Simulation summary

[DFT-r2SCAN] Ag at the Σ11 (113)[1-10] symmetric tilt grain boundary of fcc Rh, substitutional at the most open Rh site, one solute per 0.84 nm² (remark: this method missed its lab check): segregation energy relative to a substitutional site in bulk Rh (negative = favorable segregation) = -0.37 eV
[RPBE//rev-vdW-DF2] Ir(CH2CHCH2)(CO)2 adsorbed on Al/Ir-terminated IrAl(110) (remark: the same calculation in rev-vdW-DF2 missed its lab check): formation energy (reference phases: Ir(s), CH4(g), H2O(g), H2(g)) = 6.15 eV
[DFT-HSE06] regular Ga atom (as a self-trapping site) near the interface of amorphous SiO2 on amorphous InGaZnO4 (model 2), z = 6.1 Å into a-InGaZnO4 (z = 0 at interface 2), bonding neighbors: 4 O (remark: one site in one model): net magnetic moment (spin only) in charge state 0 = 0.00 μB
[r²SCAN ΔSCF on r²SCAN+rVV10 geometries] a-SiO2 (4.1 Si-CH3/nm²), surface O atom (bonded to 2 Si, and to Al of the adsorbate; 2.3 Å below the adsorbate-free surface's top heavy atom) beside intact adsorbed AlMe2(OiPr), coverage = 0.69/nm2 (remark: its lab check passed, but had no case like this; one small patch, and a learned potential made the glass): O 1s core-electron binding energy (CEBE) from the adsorbate-free substrate's vacuum level on a scale anchored to one measured line = 537.28 eV, O 1s binding energy shift relative to the substrate peak = -0.06 eV, initial-state contribution to the O 1s core-level shift relative to the substrate peak = 0.11 eV, relaxation contribution to the O 1s chemical shift with respect to the substrate peak = -0.17 eV